Simulation summary

According to HSE06, a neutral missing tin atom in intermetallic ZrPdSn (P6<sub>3</sub>/mmc, No. 194) (36-atom host supercell) has a density of states within about 0.4 eV of the Fermi level of 0.381 states/eV per atom.
According to LDA, a gold-on-platinum substitution in L12 PtNi<sub>3</sub> (1/8 substitution) (remark: doubtful: it includes the strain energy of another functional's geometry) has a substitution energy of 0.6 eV.
At the r²SCAN level, a manganese-on-nickel substitution (next to 6 Co, 4 Cr and 2 Ni) in intermetallic Cr<sub>2</sub>Co<sub>3</sub>Ni<sub>3</sub> (Pmmm, No. 47) (1/12 substitution) (remark: doubtful: the cells may differ in a second way, such as a distortion that only some of them made, so their differences needn't come from the stated change) shows a lattice constant a of 3.534 Å, a lattice constant b of 3.567 Å, a lattice constant c of 6.922 Å, a mean distance from the doped site to its 12 nearest neighbours of 2.524 Å and a change in volume per atom of -0.719 %.
At the HISS level, the thallium zinc fluoride Tl<sub>2</sub>ZnF<sub>4</sub> (I4/mmm, No. 139) shows a computed smallest direct gap of 5.328 eV.
At the rVV10 level, a phosphorus-on-selenium substitution in 2H-NbSe<sub>2</sub> (P6<sub>3</sub>/mmc, No. 194) (1/36 substitution) shows a substitution energy of 0.8 eV.
At the rev-vdW-DF2 level, an indium-on-antimony substitution in lanthanum iridium antimonide La<sub>5</sub>Ir<sub>2</sub>Sb (Fmmm, No. 69) (1/4 substitution) shows a density of states within about 0.4 eV of the Fermi level of 0.897 states/eV per atom.
At the PBEsol level, intermetallic La<sub>2</sub>Ir<sub>2</sub>Ni (Immm, No. 71) (remark: without LO-TO splitting) shows a highest zone-center phonon of 241 cm-1.
According to LDA, a neutral tin-on-cadmium antisite in sodium cadmium tin oxide Na<sub>2</sub>CdSnO<sub>4</sub> (P2/m, No. 10) (relative to the pure elements, supercell of 32 atoms) (remark: doubtful: it includes the strain energy of another functional's geometry) has a formation energy of 0.8 eV.
According to HISS, intermetallic RuCo<sub>2</sub>Ni<sub>2</sub>Al<sub>5</sub> (Cm, No. 8) has a computed band gap of 0.0 eV.
At the TM level, a magnesium-on-titanium substitution in silver titanium hafnium sulfide Ag<sub>2</sub>Ti<sub>2</sub>HfS<sub>6</sub> (P-31m, No. 162) (with 16.7% magnesium) shows a density of states within about 0.4 eV of the Fermi level of 0.487 states/eV per atom.
At the PBEsol level, Fe7Co2Al3 (Immm) shows a Poisson's ratio (Hill average) of 0.337, a longitudinal speed of sound in a polycrystal of 6.349 km/s, a transverse speed of sound in a polycrystal of 3.146 km/s and an elastic Debye temperature of 469.0 K.
At the r²SCAN level, an aluminum-on-boron substitution in tungsten iron boride W<sub>2</sub>FeB<sub>2</sub> (P4/mbm, No. 127) (1/12 substitution) shows a density of states within about 0.4 eV of the Fermi level of 0.421 states/eV per atom, a spin polarisation near the Fermi level of -4.85 %, a net spin moment of the cell of 13.31 μB and a largest spin moment on one atom of 2.136 μB.
At the r2SCAN+SOC level, intermetallic CaRhBi<sub>2</sub> (P4/nmm, No. 129) shows a density of states within about 0.4 eV of the Fermi level of 0.633 states/eV per atom.
At the optPBE-vdW level, MgCd2Hg2O5 (C2/m) shows a density of states within about 0.4 eV of the Fermi level of 0.126 states/eV per atom.
According to PBEsol, BaSrLaTaO<sub>6</sub> (Cm, No. 8) has a volume of 15 Å³/atom.
At the LDA level, a two-dimensional (2D) nanosheet of VTe<sub>2</sub>H (R3m, No. 160) (N = 2 layers) shows an electron effective mass of 0.62 m_e.
At the PBEsol level, intermetallic Ru<sub>5</sub>PtAg<sub>4</sub>Cu<sub>4</sub> (P-1, No. 2) shows a formation energy of 0.2 eV/atom.
At the r²SCAN level, a neutral missing tin atom (8-fold site) in intermetallic Hf<sub>5</sub>Sn<sub>4</sub> (P6<sub>3</sub>/mcm, No. 193) (36-atom host supercell) shows a mean outward shift of the defect site's first shell of neighbours of -0.098 Å and a largest shift of a host atom of 0.112 Å.
According to r²SCAN, Sc<sub>2</sub>SbSe (Pmmn, No. 59) has a formation energy of -1.5 eV/atom.
According to r²SCAN, the (10-10) surface of Ti2NbRu6Al3 (P-3m1) (3.7 Å film) has a density of states within about 0.2 eV of the Fermi level of 0.836 states/eV per atom.
According to mBEEF, Ba6Mg6AsP5H6 (P31m) has a computed band gap of 2.4 eV.
According to PBEsol, the (010) surface of W3Mo2Ni (Amm2) (9.7 Å film) has a surface energy of 3.4 J/m2.
At the PBEsol level, V substituting for Nb in TiNbRu2 (P4/mmm) (1 in 8) shows a substitution energy of 0.0 eV.
According to PBEsol, a tin-on-gallium substitution in gallium vanadium oxide GaVO<sub>4</sub> (Cmcm, No. 63) (1/6 substitution) has a net spin moment of the cell of 0.994 μB and a largest spin moment on one atom of 0.121 μB.